Calculated properties

PBE predicts that rutile ZnF2 (P42/mnm) (+3% uniaxial strain along [001], other dimensions held) has an E_strain of 4.940 meV/atom and a uniaxial stress (+ tensile, − compressive) of 4.988 GPa.

LDA predicts that Ga2PAs (P3m1) (-1.5% biaxial strain in the (0001) plane) has an E_strain of 5.844 meV/atom and a mean in-plane stress (negative in compression) of -3.064 GPa.

MACE-MPA-0 (machine-learned potential) predicts that CoNi₃Si₈ (Cmmm, No. 65) (+2.25% shear strain between [100] and [001]) has an E_strain of 0.873 meV/atom and a σ_shear of 0.938 GPa.

PBE gives TiWO5 (Pmn21) (-1.2% biaxial strain in the (001) plane) an E_strain of 3.342 meV/atom and a mean in-plane stress (negative in compression) of -3.111 GPa.

PBE predicts that zinc-blende germanium carbide (F4̄3m, No. 216) (+2% biaxial strain in the (001) plane) has an E_strain of 9.999 meV/atom and a mean in-plane stress (negative in compression) of 6.439 GPa.

PBEsol gives Ba₃B₆Ge₂O₁₆ (P1̄, No. 2) (-2% biaxial strain in the (001) plane) an E_strain of 5.398 meV/atom and a mean in-plane stress (negative in compression) of -3.686 GPa.

PBEsol gives Rb4PdPtC4 (C2/m) (+3% shear strain between [010] and [100]) an E_strain of 0.684 meV/atom and a σ_shear of 0.296 GPa.

PET-MAD-S 1.6 (machine-learned potential) gives lithium niobate (P2₁/c, No. 14) (+3% uniaxial strain along [010], other dimensions held) an E_strain of 5.016 meV/atom and a uniaxial stress (+ tensile, − compressive) of 4.404 GPa.

PET-OMat-S (machine-learned potential) gives Fe₄CoNi (Pm, No. 6) (+6.75% shear strain between [100] and [010]) an E_strain of 10.39 meV/atom and a σ_shear of 4.266 GPa.

PW91 predicts that a 2D form of cadmium fluoride (+1% biaxial strain in its plane) has an E_strain of 1.563 meV/atom and an average in-plane stress (tensile positive) of 0.648 N/m.

PET-OMAD-S (machine-learned potential) predicts that HgZnSn₂O₆ (R3, No. 146) (+2.4% biaxial strain in the (0001) plane) has an E_strain of 13.21 meV/atom and a mean in-plane stress (negative in compression) of 7.030 GPa.

PBEsol predicts that cubic strontium titanate (Pm3̄m, No. 221) (+2.4% uniaxial strain along [111], other dimensions held) has an E_strain of 7.079 meV/atom and a uniaxial stress (+ tensile, − compressive) of 7.717 GPa.

GFN1-xTB (tight binding) gives CaF2-type nickel disilicide (-2.4% biaxial strain in the (110) plane) an E_strain of 3.944 meV/atom and a mean in-plane stress (negative in compression) of -1.462 GPa.

PET-OMAD-S (machine-learned potential) predicts that TiNbRu₄Al₂ (P4/mmm, No. 123) (+1% biaxial strain in the (001) plane) has an E_strain of 3.611 meV/atom and a mean in-plane stress (negative in compression) of 4.071 GPa.

MACE-MPA-0 (machine-learned potential) gives Sc₅InN₆ (P2/m, No. 10) (+1% uniaxial strain along [010]) an E_strain of 1.297 meV/atom and a uniaxial stress (+ tensile, − compressive) of 3.528 GPa.

LDA gives a 2D form of tungsten disulfide (+1.2% biaxial strain in its plane) an E_strain of 4.609 meV/atom and an average in-plane stress (tensile positive) of 2.207 N/m.